the TiW₂(001) surface in Fmmm, #69 (6.7 Å film) was studied in PBEsol, where its E_surf equals 3.32 J/m².
The (010) surface of Zr2TiNbN4 in C2/m (6.3 Å film) was studied in PBEsol (remark: doubtful: it includes the strain energy of another functional's geometry), where its E_surf equals 2.91 J/m².
The (11-20) surface of Pb2SSe in R-3m (4.2 Å film) was studied in PET-OMat-S (machine-learned potential), where its E_surf equals 0.18 J/m².
The (010) surface of In3P2Sb in Imm2 (6.5 Å film) was studied in AM05 (remark: doubtful: it includes the strain energy of another functional's geometry), where its E_surf equals 0.63 J/m².